{"formula": "yttrium lutetium aluminum oxide YLuAl2O6", "sg": "R3, No. 146", "xc": "PBE", "ΔHf [eV atom⁻¹]": -3.27}
{"formula": "Al5InSb4As2", "sg": "Cm", "xc": "PBEsol", "ΔHf [eV atom⁻¹]": -0.17}
{"formula": "copper nickel telluride Cu2NiTe3", "sg": "P-6m2, No. 187", "xc": "PBE", "ΔHf [eV atom⁻¹]": 0.02}
{"formula": "barium lead tin oxide BaPbSn2O6", "sg": "P4/nbm, No. 125", "xc": "SevenNet-0 (machine-learned potential)", "ΔHf [eV atom⁻¹]": -1.82}
{"formula": "Pb2HfTiO6", "sg": "P4/mmm", "xc": "PBE", "remark": "doubtful: it includes the strain energy of another functional's geometry", "ΔHf [eV atom⁻¹]": -2.42}
{"formula": "molybdenum iridium germanide MoIrGe2", "sg": "P21, No. 4", "xc": "PBEsol", "ΔHf [eV atom⁻¹]": -0.21}
{"formula": "Ag-Pd-Au-Sn compound AgPd6AuSn4", "sg": "C2/m, No. 12", "xc": "PET-OMAD-S (machine-learned potential)", "ΔHf [eV atom⁻¹]": -0.45}
{"formula": "hafnium cobalt platinum silicide HfCoPtSi2", "sg": "Cmme, No. 67", "xc": "SCAN", "remark": "doubtful: it includes the strain energy of another functional's geometry", "ΔHf [eV atom⁻¹]": -0.84}
{"formula": "barium rhenium oxide BaReO3", "sg": "P63/mmc, No. 194", "xc": "rev-vdW-DF2", "remark": "doubtful: it includes the strain energy of another functional's geometry", "ΔHf [eV atom⁻¹]": -2.07}
{"formula": "W2S3Se", "sg": "Pmm2, No. 25", "xc": "PBE+D3(BJ)", "ΔHf [eV atom⁻¹]": -0.86}
{"formula": "sodium lithium tantalum sulfide NaLiTa2S6", "sg": "Cmmm, No. 65", "xc": "MACE-MPA-0 (machine-learned potential)", "ΔHf [eV atom⁻¹]": -0.86}
{"formula": "Sc-Cu-Zn compound ScCuZn", "sg": "Cmcm, No. 63", "xc": "r²SCAN+rVV10", "ΔHf [eV atom⁻¹]": -0.34}
{"formula": "gallium aluminum nitride GaAl2N3", "sg": "P3m1, No. 156", "xc": "PBE", "ΔHf [eV atom⁻¹]": -1.06}
{"formula": "Hf2S3Te", "sg": "Ima2, No. 46", "xc": "MACE-MPA-0 (machine-learned potential)", "ΔHf [eV atom⁻¹]": -1.38}
{"formula": "SnSiS4", "sg": "C2, No. 5", "xc": "PBE+D3", "remark": "doubtful: it includes the strain energy of another functional's geometry", "ΔHf [eV atom⁻¹]": -0.47}
{"formula": "tantalum niobium vanadium carbide Ta3Nb4VC4", "sg": "P3m1, No. 156", "xc": "MACE-MPA-0 (machine-learned potential)", "ΔHf [eV atom⁻¹]": -0.56}
{"formula": "BaSrHfTiO6", "sg": "F-43m", "xc": "PBE", "ΔHf [eV atom⁻¹]": -3.24}
{"formula": "Zr-Pd compound ZrPd5", "sg": "F-43m, No. 216", "xc": "optB88-vdW", "remark": "doubtful: it includes the strain energy of another functional's geometry", "ΔHf [eV atom⁻¹]": -0.43}
{"formula": "C15 Al2Sc", "sg": "Fd-3m, No. 227", "xc": "r²SCAN", "ΔHf [eV atom⁻¹]": -0.54, "measured": "formation enthalpy = -141.6 kJ/mol (reaction calorimetry)"}
{"formula": "FeCuOSe", "sg": "P3m1, No. 156", "xc": "PBEsol", "remark": "not the ground state; doubtful: it includes the strain energy of another functional's geometry", "ΔHf [eV atom⁻¹]": -0.38}
{"formula": "Co-Pd compound Co3Pd", "sg": "P-6m2, No. 187", "xc": "RPBE", "remark": "doubtful: it includes the strain energy of another functional's geometry", "ΔHf [eV atom⁻¹]": 0.08}
{"formula": "SnMgO2", "sg": "P4/nmm", "xc": "LDA", "ΔHf [eV atom⁻¹]": -2.10}
{"formula": "titanium aluminum carbide 312", "sg": "P63/mmc, No. 194", "xc": "MACE-MPA-0 (machine-learned potential)", "ΔHf [eV atom⁻¹]": -0.82}
{"formula": "lithium indium gallium arsenide Li2InGa2As", "sg": "P3m1, No. 156", "xc": "PBE", "remark": "doubtful: it includes the strain energy of another functional's geometry", "ΔHf [eV atom⁻¹]": -0.24}